DFT results

Q: What does HISS give for the (10-11) surface of alpha-quartz germanium oxide (3.4 Å slab)?
A: The CBM depth below vacuum is 5.61 eV.

Task: estimate the GGA-PBEsol result for the (101) surface of AgBiOSe (space group P4/nmm, no. 129) (7.3 Å slab).
Answer: CBM depth below vacuum 4.53 eV

Task: estimate the r²SCAN result for the (010) surface of Ga4AlAsSb4 (space group Cm, no. 8) (6.4 Å slab).
Answer: CBM depth below vacuum 4.65 eV

Task: estimate the TASK result for the (11-20) surface of HgSnSe (space group P3m1, no. 156) (6.2 Å slab).
Answer: CBM depth below vacuum 2.81 eV

Task: estimate the HSE result for the (11-20) surface of ordered Cd0.25Hg0.75Te (space group R3m, no. 160) (9.2 Å slab) (remark: doubtful: the cells may differ in a second way, such as a distortion that only some of them made, so their differences needn't come from the stated change).
Answer: CBM depth below vacuum 3.96 eV

Q: What does GGA-PBEsol give for the (100) surface of KAuTe2 (space group P4/mbm, no. 127) (12.1 Å slab)?
A: The CBM depth below vacuum is 4.17 eV.

Q: What does HSE give for the (11-20) surface of potassium azide (space group R-3m, no. 166) (6.2 Å slab)?
A: The CBM depth below vacuum is 0.85 eV.

Task: estimate the r2SCAN+rVV10 result for an isolated sheet of lead carbodiimide (space group Pnma, no. 62) (2 ML).
Answer: CBM depth below vacuum 2.48 eV